First-principles data

Ti₅C₃P₂ (R-3m) by r2SCAN meta-GGA → cell volume per atom 12.1 Å³/atom
CrFe₂AuN (chromium iron gold nitride) (P4/mmm) by GGA-PBEsol (remark: doubtful) → MAE (positive for easy axis) -0.155 meV/atom, MAE density (easy axis if positive) -2.199 MJ/m³
CaCoCu₄O₆ (calcium cobalt copper oxide) (Pmm2) by r2SCAN meta-GGA (remark: doubtful) → average DOS within approximately ±0.4 eV of the Fermi level 0.300 states/eV per atom, spin polarization P close to the Fermi level -8.71 %, highest spin magnetic moment among all atomic sites 2.650 μ_B
TiGeSe4O12 (P-1) by GGA-PBEsol (remark: doubtful) → electron band mass 2.97 m_0